First-principles data

When tin zinc cadmium telluride (Sn2ZnCdTe4) [#156] (biaxially strained by +2% in the (0001) plane, cell otherwise fixed) is calculated with r²SCAN+rVV10, the E(ε) − E(0) is 5.460 meV atom⁻¹ and the half-trace of the in-plane stress tensor (compression negative) is 1.303 GPa. We ran r²SCAN+rVV10 on Ge2As2Te5 [#164] (+1.5% uniaxial strain parallel to [0001]) and found that its E(ε) − E(0) is 0.580 meV atom⁻¹ and its uniaxial stress (tension positive) is 0.516 GPa. We ran MS-B86bl on PbSnTeSe [#25] (-0.5% uniaxial strain parallel to [100]) and found that its E(ε) − E(0) is 0.152 meV atom⁻¹ and its uniaxial stress (tension positive) is -0.258 GPa. When TaMo3 intermetallic [#71] (+2% [001] uniaxial strain, lateral dimensions fixed) is calculated with EAM (force field), the E(ε) − E(0) is 7.488 meV atom⁻¹ and the uniaxial stress (tension positive) is 7.314 GPa. When Zr3IrCoNiAl3 [#174] ((0001) plane strained biaxially by +3.6%) is calculated with DFT (r2SCAN) (remark: doubtful), the E(ε) − E(0) is 15.69 meV atom⁻¹. When Zn6STe5 [#156] (biaxially strained by +3% in the (10-10) plane, cell otherwise fixed) is calculated with DFT (r2SCAN), the E(ε) − E(0) is 17.30 meV atom⁻¹ and the half-trace of the in-plane stress tensor (compression negative) is 3.270 GPa. We ran PBEsol+D3 on orthorhombic SiS2 [Ibam] (-3% biaxial strain in the (010) plane) (remark: doubtful: it relaxed to a cell whose proportions differ from the given one's by over 8%) and found that its E(ε) − E(0) is 8.850 meV atom⁻¹ and its half-trace of the in-plane stress tensor (compression negative) is -1.961 GPa. We ran PET-OMat-S (machine-learned potential) on cobalt nickel silicide (CoNiSi2) [#4] ([010]–[001] shear strain: +5.4%) and found that its E(ε) − E(0) is 8.989 meV atom⁻¹ and its shearing stress is 4.731 GPa. We ran PET-OMat-S (machine-learned potential) on terbium manganese antimonide (TbMnSb2) [#129] (biaxially strained by +2.4% in the (001) plane, cell otherwise fixed) and found that its E(ε) − E(0) is 12.59 meV atom⁻¹ and its half-trace of the in-plane stress tensor (compression negative) is 3.267 GPa. When Pb2CdSnSe2S2 [Pm] (+0.8% biaxial strain in the (100) plane) is calculated with SOGGA11, the E(ε) − E(0) is 0.488 meV atom⁻¹ and the half-trace of the in-plane stress tensor (compression negative) is 0.540 GPa. When TiFe3Al2 intermetallic [#123] ((001) plane strained biaxially by -2.4%) is calculated with DFT (PBEsol), the E(ε) − E(0) is 14.89 meV atom⁻¹ and the half-trace of the in-plane stress tensor (compression negative) is -8.333 GPa. We ran DFT (r2SCAN) on CuAl8 intermetallic [#139] (biaxially strained by +2% in the (001) plane, cell otherwise fixed) (remark: doubtful) and found that its E(ε) − E(0) is 9.119 meV atom⁻¹. When Sn [Cmcm] (-3% biaxial strain in the (001) plane) is calculated with PET-MAD-S 1.6 (machine-learned potential), the E(ε) − E(0) is 15.89 meV atom⁻¹ and the half-trace of the in-plane stress tensor (compression negative) is -2.218 GPa. We ran hybrid DFT (HSE06) on UCuP2 [I4/mmm] (+4.5% biaxial strain in the (001) plane) (remark: doubtful) and found that its E(ε) − E(0) is 37.70 meV atom⁻¹ and its half-trace of the in-plane stress tensor (compression negative) is 7.680 GPa. When niobium oxide (Nb4O5) [#137] ((100) plane strained biaxially by +1.2%) is calculated with PET-MAD-S 1.6 (machine-learned potential), the E(ε) − E(0) is 4.091 meV atom⁻¹ and the half-trace of the in-plane stress tensor (compression negative) is 4.580 GPa. We ran SOGGA on YSi2 [P6/mmm] (+3.38% shear strain between [1-100] and [11-20]) (remark: doubtful: the k-mesh, or the interpolation on it, may be too coarse) and found that its E(ε) − E(0) is -1.344 meV atom⁻¹ and its shearing stress is -0.236 GPa. We ran PET-MAD-S 1.6 (machine-learned potential) on Zr6Ge2N [#162] ((11-20) plane strained biaxially by +2%) and found that its E(ε) − E(0) is 7.900 meV atom⁻¹ and its half-trace of the in-plane stress tensor (compression negative) is 2.983 GPa. When magnesium cadmium zinc oxide (MgCdZn2O4) [#6] ((010) plane strained biaxially by +1%) is calculated with MACE-MPA-0 (machine-learned potential), the E(ε) − E(0) is 1.323 meV atom⁻¹ and the half-trace of the in-plane stress tensor (compression negative) is 1.603 GPa. When magnesium cadmium mercury selenide (MgCd2Hg2Se5) [#119] ((001) plane strained biaxially by +0.8%) is calculated with DFT (PBEsol), the E(ε) − E(0) is 0.410 meV atom⁻¹ and the half-trace of the in-plane stress tensor (compression negative) is 0.317 GPa. We ran PET-OMAD-S (machine-learned potential) on calcium nickel oxide (Ca2Ni2O5) [#123] (biaxially strained by +3.6% in the (110) plane, cell otherwise fixed) and found that its E(ε) − E(0) is 27.65 meV atom⁻¹ and its half-trace of the in-plane stress tensor (compression negative) is 10.38 GPa. When Ba2BiTaO6 [C2/m] (+3% biaxial strain in the (010) plane, other dimensions held) is calculated with DFT (r2SCAN) (remark: doubtful: two programs disagree under PBEsol), the E(ε) − E(0) is 24.99 meV atom⁻¹. We ran PET-OMat-S (machine-learned potential) on Ga6NP5 [P3m1] (+1% biaxial strain in the (0001) plane, other dimensions held) and found that its E(ε) − E(0) is 2.335 meV atom⁻¹ and its half-trace of the in-plane stress tensor (compression negative) is 1.882 GPa. We ran PET-OMat-S (machine-learned potential) on Ag9InSn2 intermetallic [#187] (biaxially strained by +3% in the (0001) plane, cell otherwise fixed) and found that its E(ε) − E(0) is 14.71 meV atom⁻¹ and its half-trace of the in-plane stress tensor (compression negative) is 3.442 GPa. We ran DFT (r2SCAN) on SrAg2SnS3Se [#1] (+1.5% uniaxial strain parallel to [010]) and found that its E(ε) − E(0) is 0.493 meV atom⁻¹ and its uniaxial stress (tension positive) is 0.459 GPa. When LaSc3Co4Ge2Si2 [I4mm] (-1% biaxial strain in the (001) plane) is calculated with SevenNet-0 (machine-learned potential), the E(ε) − E(0) is 1.307 meV atom⁻¹ and the half-trace of the in-plane stress tensor (compression negative) is -1.201 GPa. We ran PET-MAD-S 1.6 (machine-learned potential) on Sc3TiPd4 intermetallic [#139] ((001) plane strained biaxially by -2%) and found that its E(ε) − E(0) is 4.846 meV atom⁻¹ and its half-trace of the in-plane stress tensor (compression negative) is -2.187 GPa. When In3Al2P2Sb3 [R3m] (+1.2% uniaxial strain along [1-100]) is calculated with DFT (r2SCAN), the E(ε) − E(0) is 1.013 meV atom⁻¹ and the uniaxial stress (tension positive) is 0.954 GPa. We ran r²SCAN+D4 on SiH3F [#14] ([001]–[010] shear strain: +0.75%) and found that its E(ε) − E(0) is 0.004 meV atom⁻¹ and its shearing stress is 0.023 GPa. We ran PET-OMAD-S (machine-learned potential) on magnesium cadmium germanide (MgCdGe) [#216] (+1.5% uniaxial strain parallel to [111]) and found that its E(ε) − E(0) is 0.959 meV atom⁻¹ and its uniaxial stress (tension positive) is 0.995 GPa. We ran DFT (r2SCAN) on In6N4PAs [#156] ((0001) plane strained biaxially by +1%) (remark: doubtful) and found that its E(ε) − E(0) is 1.656 meV atom⁻¹. When FePd4Ni4 intermetallic [#139] ((110) plane strained biaxially by +1.5%) is calculated with EAM (force field), the E(ε) − E(0) is 1.997 meV atom⁻¹ and the half-trace of the in-plane stress tensor (compression negative) is 1.591 GPa. We ran DFT (PBEsol) on zinc gallium aluminum sulfide (ZnGaAlS4) [#82] ((001) plane strained biaxially by -2.4%) and found that its E(ε) − E(0) is 5.576 meV atom⁻¹ and its half-trace of the in-plane stress tensor (compression negative) is -1.796 GPa.